Calculated properties

| formula | space group | method | remark | result |
|---|---|---|---|---|
| VCr7 | Pm-3 | SevenNet-0 (machine-learned potential) | - | energy of formation -0.1 eV/atom |
| VZn3 | Pm-3m | DFT-PBEsol | without LO-TO splitting | top optical phonon 280 cm-1 |